Calculated properties

elemental silicon, substitutional Sn complexed with a Si vacancy, total magnetic moment 2 μB for q = 0 and 1 μB for q = -1
functional: HISS
remark: it has rearranged away from the named sites; the spin is unsure; such barriers missed their lab check, and real ones can be far lower
classical thermal barrier for electron capture from the 1D configuration-coordinate model, starting charge state 0: 0.41 eV
nonradiative electron capture barrier in the Marcus approximation, charge state 0 before capture: 0.24 eV

beta-trisilicon tetranitride, Si self-interstitial, total magnetic moment 1 μB for q = -3 and 0 μB for q = -4, metastable configuration at q = -3
functional: DD-r²SCAN
remark: an unsure charge correction; such barriers missed their lab check, and real ones can be far lower
classical thermal barrier for electron capture from the 1D configuration-coordinate model, starting charge state -3: 0.02 eV
nonradiative electron capture barrier in the Marcus approximation, charge state -3 before capture: 0.01 eV

monoclinic hafnium(IV) oxide, Os substitutional on Hf, total magnetic moment 2 μB for q = +2 and 3 μB for q = +1
functional: HSE06
remark: a lower electronic state was found; the carrier changes its orbital on the way; from an extrapolated curve; such barriers missed their lab check, and real ones can be far lower
classical thermal barrier for electron capture from the 1D configuration-coordinate model, starting charge state +2: 2.01 eV

indium gallium zinc oxide [P2/m], Ga antisite on the Zn site complexed with an O monovacancy, cation-ordered structure, O site coordinated by 3 In + 1 Zn, average distance 2.12 Å, total magnetic moment 1 μB for q = +2 and 0 μB for q = +1, metastable configuration for q = +1
functional: HISS
remark: one charge is never the lowest (negative U); the pair isn't bound at some charges; one vibration describes it poorly; such barriers missed their lab check, and real ones can be far lower
classical thermal barrier for electron capture from the 1D configuration-coordinate model, starting charge state +2: 0.01 eV
nonradiative electron capture barrier in the Marcus approximation, charge state +2 before capture: 0.00 eV
classical barrier for hole capture at charge state +1 (configuration-coordinate diagram): 0.36 eV
Marcus-theory energy barrier to hole capture, initial charge +1: 0.31 eV